Simulation summary

formula & space group & system & functional & T$_C$ (energy-mapping method) [K] \\
\hline
AgCr2Se3Br & Ima2 & - & r²SCAN fit to orders, Monte Carlo & 249 \\
KMn3O4 & I-4 & transition: Curie & r²SCAN+U fit to orders, Monte Carlo & 142 \\